Calculated properties

GaYBa2Te5 (space group Cmc2_1, orthorhombic), (010) facet, terminated by YTe over Te, from the bulk band edges by r2SCAN+rVV10 -> EA 4.42 eV
MoO3 (space group Pc), (010) surface, ending in O over half a plane of O and O, from the bulk band edges by r2SCAN+rVV10 -> EA 7.51 eV [experimental value: MoO3 (Pnma): electron affinity 6.4 eV]
ZnAg2SiO4 (space group I-4, tetragonal), (100) facet, terminated by O over O and Ag2ZnSi, from the bulk band edges by HSE06 -> EA 5.42 eV
TaBO4 (space group I4_1/amd, tetragonal), (112) facet, terminated by O over O and TaB, from the bulk band edges by HSE06 -> EA 3.79 eV
RbH2PO3 (space group P2_1/c, monoclinic), (100) facet, terminated by H over P, O, RbO and O, from the bulk band edges by r2SCAN -> EA -0.03 eV
BiSc3S6 (space group P21/m), (10-1) surface, ending in S over Sc, from the bulk band edges by r2SCAN -> EA 4.15 eV
GaNiAg2F7 weberite, (011) facet, terminated by Ag (out of AgNi2Ga) over 3 F, from the bulk band edges by r2SCAN+U -> EA 4.41 eV
defect chalcopyrite Ga2CdSe4, (102) facet, terminated by Se over CdGa2Se3, from the bulk band edges by HSE06 -> EA 4.25 eV
MoCuF6 (space group P-1, triclinic), (011) facet, terminated by a half layer of Cu over F, from the bulk band edges by HSE06 -> EA 5.59 eV
Au2BaP4 (space group Fddd, orthorhombic), (001) facet, terminated by a half layer of Ba over 2 P, from the bulk band edges by HSE06 -> EA 1.87 eV
DyAgSe2 (space group P212121), (001) surface, ending in Se over DyAg, Se and Se, from the bulk band edges by HSE06 (remark: 4f levels left out) -> EA 4.34 eV
AgBa2F8 (space group Immm, orthorhombic), (112) facet, terminated by F over Ba, from the bulk band edges by HSE06 -> EA 5.58 eV